Computed values

crystal & symmetry & case & theory & remark & result \\
\hline
Ru$_6$Al$_5$P & C2/m & Ga$_{Al}$ defect (site 2 of 3), substituted fraction x = 1/10 & HSE & - & DOS within ~0.4 eV of E$_F$ 0.429 states/eV per atom \\
Ti$_2$AlC MAX phase & P6$_3$/mmc & Mg$_{Ti}$ defect, substituted fraction x = 1/16 & HISS & - & DOS within ~0.4 eV of E$_F$ 0.272 states/eV per atom \\
Hf$_2$SnS$_5$Te & P3m1 & neutral Te$_{i}$ defect, 36-atom host supercell & rVV10 & doubtful & DOS within ~0.4 eV of E$_F$ 0.128 states/eV per atom \\
HfMoSn3Se10 & Cm & - & r2SCAN+rVV10 & - & DOS within ~0.4 eV of E$_F$ 0.296 states/eV per atom \\
Sr$_3$Mg$_2$In$_9$ & C2/m & - & SG4 & - & DOS within ~0.4 eV of E$_F$ 0.396 states/eV per atom \\
Sc$_3$Pd$_7$ & P-1 & Cd$_{Pd}$ defect (site 4 of 4), substituted fraction x = 1/21 & GGA-PBEsol & - & DOS within ~0.4 eV of E$_F$ 0.312 states/eV per atom \\
AgCuSnTe$_3$ & P2$_1$/m & neutral Cu$_{Te}$ defect (next to 3 Ag, 2 Sn and 1 Te), 24-atom host supercell & GGA-PBEsol & - & DOS within ~0.4 eV of E$_F$ 0.448 states/eV per atom \\
Sc3InO2 & Pmmn & Cd substituting for In, 1 in 4 & MGGAC & - & DOS within ~0.4 eV of E$_F$ 0.269 states/eV per atom \\
D019 WIr$_3$ & - & Cu$_{Ir}$ defect, substituted fraction x = 1/18 & GGA-PBEsol & - & DOS within ~0.4 eV of E$_F$ 0.570 states/eV per atom \\
LaPdCd & P31m & neutral Cd$_{La}$ defect, 27-atom host supercell & r²SCAN & - & DOS within ~0.4 eV of E$_F$ 0.650 states/eV per atom \\
SrFeRhAs$_2$ & I-4m2 & neutral As$_{Fe}$ defect, 25-atom host supercell & GGA-PBEsol & - & DOS within ~0.4 eV of E$_F$ 0.593 states/eV per atom \\
Ta$_2$Si & Pnma & neutral V$_{Ta}$ defect (9-fold site), 24-atom host supercell & HSE & - & DOS within ~0.4 eV of E$_F$ 0.298 states/eV per atom \\
Cu6Zn5Ge & P2/m & - & r2SCAN+SOC & - & DOS within ~0.4 eV of E$_F$ 0.239 states/eV per atom \\
Ir2HgO6 & P-31m & neutral Hg-on-Ir antisite, 27-atom cell & v2-sregTM & - & DOS within ~0.4 eV of E$_F$ 0.707 states/eV per atom; total spin moment m$_s$ of the cell 0.030 μ_B; largest single-site spin moment (m$_{max}$) 0.014 μ_B \\
Ta2MoN3 & P-6m2 & - & r2SCAN+rVV10+SOC & - & DOS within ~0.4 eV of E$_F$ 0.330 states/eV per atom \\
BaFeSi$_3$ & I4mm & neutral V$_{Si}$ defect (5-fold site), 25-atom host supercell & optB86b-vdW & - & DOS within ~0.4 eV of E$_F$ 0.828 states/eV per atom; spin polarization near the Fermi level -27.35 %; total spin moment m$_s$ of the cell 3.917 μ_B; largest single-site spin moment (m$_{max}$) 1.782 μ_B \\
ZrFeOs$_2$B$_2$ & Cmmm & - & MS-B86bl & - & DOS within ~0.4 eV of E$_F$ 0.522 states/eV per atom; spin polarization near the Fermi level -24.24 %; largest single-site spin moment (m$_{max}$) 1.930 μ_B \\
tetragonal Pt$_2$Si & - & Rh$_{Si}$ defect, substituted fraction x = 1/8 & HSE & - & DOS within ~0.4 eV of E$_F$ 0.356 states/eV per atom \\
Co4PdPt5Ni2 & P1 & - & GGA-PBEsol & - & DOS within ~0.4 eV of E$_F$ 1.161 states/eV per atom; spin polarization near the Fermi level -55.44 %; largest single-site spin moment (m$_{max}$) 1.963 μ_B; ΔH$_{mix}$ relative to Co$_2$Pd$_3$Ni (Cm) and Co$_2$Pt$_3$Ni (Cm) -6.178 meV atom⁻¹ \\
Nb13Au3 & Amm2 & neutral Au vacancy (next to 3 Au and 11 Nb), 32-atom cell & MS1 & - & DOS within ~0.4 eV of E$_F$ 0.898 states/eV per atom \\
TaTi$_3$C$_4$ & Cmmm & neutral V$_{C}$ defect (next to 2 Ta and 4 Ti), 32-atom host supercell & GGA-PBEsol & - & DOS within ~0.4 eV of E$_F$ 0.235 states/eV per atom \\
TiNbZn$_2$ & P4/mmm & neutral N$_{i}$ defect, 32-atom host supercell & r2SCAN+SOC & - & DOS within ~0.4 eV of E$_F$ 0.586 states/eV per atom \\
Ba$_2$Au$_3$CuAs$_4$ & C222 & Ag$_{Au}$ defect (5-fold site), substituted fraction x = 1/9 & vdW-DF-cx & - & DOS within ~0.4 eV of E$_F$ 0.365 states/eV per atom \\
Ge3SiC & C2/m & neutral Ge vacancy (next to 1 C), 30-atom cell & GGA-PBEsol & - & DOS within ~0.4 eV of E$_F$ 0.230 states/eV per atom \\
Np2TaRh9 & P-3m1 & - & SOGGA & doubtful: the cell isn't fully relaxed & DOS within ~0.4 eV of E$_F$ 2.013 states/eV per atom; largest single-site spin moment (m$_{max}$) 0.000 μ_B; ΔH$_{mix}$ relative to NpRh$_3$ (Pm-3m) and TaRh$_3$ (Pm-3m) 8.352 meV atom⁻¹ \\
RhIn$_2$ & P4/mmm & Ru$_{Rh}$ defect, substituted fraction x = 1/8 & HSE & - & DOS within ~0.4 eV of E$_F$ 0.389 states/eV per atom \\
PtPd$_3$Cu$_3$ & R-3 & neutral Pd$_{Pt}$ defect, 28-atom host supercell & GGA-PBEsol & - & DOS within ~0.4 eV of E$_F$ 0.938 states/eV per atom \\
TiMoCN & P63mc & neutral Mo-on-Ti antisite, 32-atom cell & r2SCAN+D3(BJ)-ATM & - & DOS within ~0.4 eV of E$_F$ 0.457 states/eV per atom; spin polarization near the Fermi level -9.97 %; total spin moment m$_s$ of the cell 6.185 μ_B; largest single-site spin moment (m$_{max}$) 0.502 μ_B \\
Zr6NO & R-3 & neutral O vacancy, 32-atom cell & BLYP & - & DOS within ~0.4 eV of E$_F$ 0.791 states/eV per atom \\
TiMo3Al12 & Cm & Nb substituting for Mo (site 1 of 3), 1 in 6 & HISS+SOC & doubtful: the average over energy may be far from the value at the Fermi level itself, and can even change the other way & DOS within ~0.4 eV of E$_F$ 0.257 states/eV per atom \\
Ti$_5$Pt$_4$Pd & P4/mmm & neutral Pd$_{Pt}$ defect (site 1 of 2), 40-atom host supercell & r2SCAN+SOC & - & DOS within ~0.4 eV of E$_F$ 1.006 states/eV per atom \\
BaAg3Sb2 & P-1 & neutral N interstitial, 24-atom cell & HSE & - & DOS within ~0.4 eV of E$_F$ 0.167 states/eV per atom \\